{"formula": "oxygen-vacancy–sulfur complex near the interface of an amorphous HfO₂ film on amorphous InGaZnO₄", "case": "distance from interface 1 into the amorphous HfO₂: 5.7 Å", "xc": "HISS", "remark": "one site in one model; a lower structure may be missing; the passivant doesn't stay bonded at the defect; includes a wider rearrangement of the stack; an unsure charge correction; not checked against measurements", "passivation reaction energy (negative if exothermic) exchanging atoms with orthorhombic S8 (Fermi level at mid-gap of amorphous InGaZnO4) [eV]": -7.20, "passivation reaction energy (negative if exothermic) from H2S, releasing H2 (Fermi level at mid-gap of amorphous InGaZnO4) [eV]": -6.71}
{"formula": "amorphous In-Ga-Zn-O (In:Ga:Zn = 1:1:2)", "case": "O atom (bonded to 1 Ga and 3 Zn; 3.36 Å from the defect) at an O vacancy (charge +2; the missing O was bonded to 1 Ga and 3 Zn; nearest metals Zn at 1.7 Å, Zn at 2.4 Å, Ga at 2.4 Å, Zn at 3.0 Å and Ga at 3.3 Å)", "xc": "LAK on r²SCAN geometries", "remark": "such values missed their lab check; a learned potential made the glass; includes a lasting rearrangement of the glass", "quadrupole coupling C_Q of ¹⁷O [MHz]": 3.68}
{"formula": "3C-SiC crystal (F-43m) with 1.5×10²¹ manganese atoms per cubic centimeter incorporated on 3.12% of its carbon sites", "case": "neutral dopant superlattice, lattice fixed at the undoped r2SCAN value, Cs site, without SOC", "xc": "LAK on r²SCAN geometries", "remark": "not checked against measurements; another form is close in energy, and other methods may prefer it; the valence band edge is ill-defined", "shift on doping of the fourth-lowest level into which the valence band edge splits (minority spin) [eV]": 0.546, "spectral weight of the fourth-lowest level into which the valence band edge splits (minority spin) [%]": 13}
{"formula": "4H-SiC", "sg": "P63mc", "case": "Ge on Si's site next to interstitial H, on the quasi-cubic site of Si, net spin 1 μB at charge 0 and 0 μB at charge -1", "xc": "DFT (r2SCAN)", "remark": "one charge is never the lowest (negative U); the pair isn't bound at some charges; such values missed their lab check", "emission width at 0 K (electron capture at charge 0) [eV]": 0.48}
{"formula": "HF attack on a ScF₂(H₂O)-OSc(OH)₂(H₂O) cluster representing Sc₂O₃ with Sc–O bond rupture in aqueous medium", "case": "pathway with the entering group first bound to the metal, at 1 M etchant with 3 more explicit waters", "xc": "ωB97M-V/C-PCM//B3LYP-D4", "remark": "this method missed its lab check; the change with temperature is unreliable; the metal has fewer neighbors than in many solids, so may react far more easily than its film; the metal may hold too few waters; ωB97M-V's barriers on metals are below measured ones; forms with a further bridge, which can be much lower, were left out", "log10 of the Eyring rate per bond in s⁻¹ (80 °C, 1 mol/L of etchant)": 5.4}
{"formula": "aqueous [CuI2(H2O)3]", "case": "square pyramidal, doublet", "xc": "B3LYP-D4/C-PCM with no outer waters", "O-H bond length of the most positive H [Å]": 0.972, "zero-point energy [kJ/mol]": 194.3, "coordination number of Cu": 5}
{"formula": "amorphous HfO2 with 6.7 OH per nm²", "case": "Si atom (bonded to 2 F, and to O of the surface) of intact adsorbed SiF2, coverage 0.84 per nm²", "xc": "PBEsol ΔSCF on r²SCAN+rVV10 geometries", "remark": "its lab check passed, but had no case like this; one small patch, and a learned potential made the glass", "core-level Si 2p3/2 binding energy (from the vacuum level of the adsorbate-free surface, calibrated to one measured line) [eV]": 106.64}
{"formula": "lone Ni adatom at a step of Ir(100) whose edge runs along a close-packed row", "xc": "transition-state theory on RPBE with r²SCAN+rVV10's prefactor", "remark": "the same calculation in r2SCAN+rVV10 missed its lab check on barriers; functionals disagree on its spin", "rate per path of descending the step by a hop (25 °C) [s⁻¹]": 0.00015, "rate per path of descending the step by a hop (100 °C) [s⁻¹]": 0.30, "rate per path of descending the step by a hop (250 °C) [s⁻¹]": 1800, "rate per path of descending the step by a hop (400 °C) [s⁻¹]": 220000}
{"formula": "gas-phase dissociative ionization e⁻ + Rh(iPr-amd)(C2H4) → Rh(C2H4)⁺ + iPr-amd + 2 e⁻", "case": "iPr-amd: N,N'-diisopropylacetamidinato", "xc": "r²SCAN-D4//ωB97X-D3(BJ)", "remark": "not checked against measurements", "thermochemical threshold energy at 0 K [eV]": 10.41}
{"formula": "α-Al₂O₃ (0001) surface without adsorbates", "case": "etch step PF3(g) → F (on 1 Al) + PF2 (on 1 Al and 1 O), with the surface's Al-O parted (PF3 breaking its P-F bond), 1.37 nm² surface cell", "xc": "rev-vdW-DF2//r²SCAN+rVV10", "remark": "not checked against measurements", "activation barrier (from the adsorbed state) [eV]": 0.19, "transition-state energy (relative to the separated reactants) [eV]": -0.54, "reverse barrier [eV]": 1.43}
{"formula": "SiH₃SiH₂ on Ru/Si-terminated RuSi(110) (CsCl type) with 13.4 O/nm² precoverage", "case": "surface cell area 0.97 nm²", "xc": "rev-vdW-DF2", "remark": "the surface itself rearranges; the layer rearranges into a higher form than its reference, and a lower one may exist; the layer has a lower arrangement that the search missed; may include a further rebuilding of the surface", "shortest bond from adsorbate Si to surface Ru [Å]": 2.56, "shortest bond from adsorbate Si to surface Si [Å]": 2.84, "longest Si-H bond length within the adsorbate [Å]": 1.51, "Si-Si bond length within the adsorbate [Å]": 2.36}
{"formula": "reaction Si2Cl6* → SiCl2SiCl3* + Cl* on Si-terminated IrSi(011) (axes b < a < c) precovered with 7.6 Cl per nm²", "case": "surface cell area 1.57 nm²", "xc": "optB88-vdW//rev-vdW-DF2", "remark": "the same calculation in rev-vdW-DF2 missed its lab check on clean surfaces' barriers; the layer rearranges into a higher form than its reference, and a lower one may exist", "activation barrier from the adsorbed reactant [eV]": 2.61, "energy of the transition state relative to the gas-phase reactant [eV]": 2.00, "energy of the transition state less that on the clean surface, both relative to the gas [eV]": 2.01}